[HSE] CaTl3 (Pm-3m), neutral Tl vacancy, 32-atom cell (remark: doubtful): D(E) averaged from about 0.4 eV below to about 0.4 eV above E_F = 0.520 states/eV per atom
[GGA-PBEsol] tetragonal Y3AgPd8Bi4 (I4/mmm): D(E) averaged from about 0.4 eV below to about 0.4 eV above E_F = 0.452 states/eV per atom, alloy formation enthalpy from the P4/mmm parent compounds YPd2Bi and AgPd2Bi = 4.019 meV/atom
[HSE] trigonal Co2PtNi9 (P-3m1): D(E) averaged from about 0.4 eV below to about 0.4 eV above E_F = 0.215 states/eV per atom, spin polarization P close to the Fermi level = -7.45 %, maximum local spin moment = 2.154 μ_B, alloy formation enthalpy from the Pm-3m parent compounds PtNi3 and CoNi3 = -74.50 meV/atom
[WC] rhombohedral Be17Hf2 (R-3m): D(E) averaged from about 0.4 eV below to about 0.4 eV above E_F = 0.153 states/eV per atom
[v2-sregTM] Cu2GeS3 (Imm2), Pt substituting for Ge, 1 in 5: D(E) averaged from about 0.4 eV below to about 0.4 eV above E_F = 0.263 states/eV per atom
[optB88-vdW] Nb5Te4 (I4/m): D(E) averaged from about 0.4 eV below to about 0.4 eV above E_F = 0.658 states/eV per atom
[GGA-PBEsol] orthorhombic NiP2 (Pnnm), substitutional Ag on the Ni site (Ag_Ni), 12.5% Ag doping: D(E) averaged from about 0.4 eV below to about 0.4 eV above E_F = 0.302 states/eV per atom
[vdW-DF] CuAl7 (P4/mmm) (remark: doubtful): D(E) averaged from about 0.4 eV below to about 0.4 eV above E_F = 0.347 states/eV per atom
[SOGGA11] TaCo2Al (Fm-3m), Y substituting for Ta, 1 in 8: D(E) averaged from about 0.4 eV below to about 0.4 eV above E_F = 0.680 states/eV per atom, spin polarization P close to the Fermi level = 3.26 %, net spin magnetization integrated over the cell = 11.78 μ_B, maximum local spin moment = 0.813 μ_B
[GGA-PBEsol] orthorhombic CaMg2Ir (Cmcm), substitutional In on the Mg site (In_Mg), 1 of 16 replaced: D(E) averaged from about 0.4 eV below to about 0.4 eV above E_F = 0.451 states/eV per atom
[BEEF-vdW] tetragonal BaAgGaGe2 (I-4m2), substitutional Pb on the Ga site (Pb_Ga), 1 of 5 replaced: D(E) averaged from about 0.4 eV below to about 0.4 eV above E_F = 0.379 states/eV per atom
[r2SCAN+D3(BJ)] Mo3ReS6Te2 (Pmm2): D(E) averaged from about 0.4 eV below to about 0.4 eV above E_F = 0.255 states/eV per atom
[r²SCAN] tetragonal ScNi2Ge2 (I4/mmm): D(E) averaged from about 0.4 eV below to about 0.4 eV above E_F = 0.677 states/eV per atom
[HLE17] cubic Nb3Ir (Pm-3n), substitutional Zn on the Ir site (Zn_Ir), 1 of 8 replaced: D(E) averaged from about 0.4 eV below to about 0.4 eV above E_F = 0.959 states/eV per atom
[AM05] tetragonal ZrCoGe (P4/nmm): D(E) averaged from about 0.4 eV below to about 0.4 eV above E_F = 0.770 states/eV per atom
[HISS] CsCl-type RhIn (Pm-3m), Bi substituting for In, 1 in 16: D(E) averaged from about 0.4 eV below to about 0.4 eV above E_F = 0.473 states/eV per atom
[optPBE-vdW] W2Mo2GeSi7 (P4mm), neutral W vacancy (next to 4 Ge and 6 Si), 48-atom cell: D(E) averaged from about 0.4 eV below to about 0.4 eV above E_F = 0.196 states/eV per atom
[PBEsol+SOC] UNi4Zn (F-43m), neutral Ni vacancy, 24-atom cell: D(E) averaged from about 0.4 eV below to about 0.4 eV above E_F = 1.242 states/eV per atom
[optB88-vdW] ZrIrGa5 (P4/mmm): D(E) averaged from about 0.4 eV below to about 0.4 eV above E_F = 0.379 states/eV per atom
[vdW-DF-cx] AuIn (P63/mmc): D(E) averaged from about 0.4 eV below to about 0.4 eV above E_F = 0.407 states/eV per atom
[r²SCAN] A15 Mo3Si, substitutional Zn on the Mo site (Zn_Mo), 1 of 24 replaced: D(E) averaged from about 0.4 eV below to about 0.4 eV above E_F = 0.476 states/eV per atom
[r²SCAN] tetragonal Y2Au2Pb (P42/mnm), (100) surface, 7.9 Å slab: D(E) averaged from about 0.4 eV below to about 0.4 eV above E_F = 0.592 states/eV per atom
[GGA-PBEsol] rhombohedral Y8Pt3PSe4 (R-3m), neutral Se vacancy (V_Se) (site 2 of 2), cell size N_atoms = 32: D(E) averaged from about 0.4 eV below to about 0.4 eV above E_F = 0.689 states/eV per atom
[MVS] cubic Mg2VO4 (Fd-3m), substitutional Fe on the vanadium site (Fe_V), 1 of 4 replaced: D(E) averaged from about 0.4 eV below to about 0.4 eV above E_F = 0.275 states/eV per atom, spin polarization P close to the Fermi level = 95.11 %, net spin magnetization integrated over the cell = 7 μ_B, maximum local spin moment = 4.076 μ_B